Calculated properties

We ran harmonic transition-state theory on RPBE//rev-vdW-DF2 on the reaction RhCl(PF3)2* → RhCl(PF3)* + PF3* on Rh(111) precovered with 3.8 NH per nm² (1.57 nm² cell) (remark: it may split as it lands; may be too fast, as any rise to the separated fragments isn't counted) and found that its log10 kf(200 °C) in s⁻¹ is 9.1, its log10 kf(300 °C) in s⁻¹ is 9.8 and its log10 kf(400 °C) in s⁻¹ is 10.2.